Computed values

With PBEsol on HSE06 geometries, we obtain for B-site Mn in BN in F-43m, cubic (charge 0, spin 2, about D2d symmetry, nucleus: B with 4 N at 1.55 to 1.57 Å, 4.44 Å from the atom with the most spin, mean of 12 alike) (remark: the ground state is unsure) an isotropic component of the boron-11 hyperfine interaction of 0.03 MHz, a b(¹¹B) (A∥ = a + 2b) of 0.28 MHz, an e²qQ/h for ¹¹B of -0.09 MHz and a spin-up minus spin-down electron count in the atom's Voronoi cell of 0.000 electrons.